First-principles data

* Al1 Au1 Ca1 Sr1(010) in Amm2, t$_{film}$ = 8.7 Å: BLYP (remark: doubtful: it includes the strain energy of another functional's geometry) specific surface energy 0.60 J/m2
* SnSi2Ge3 in Pm: PET-OMat-S (machine-learned potential) incompressibility 60 GPa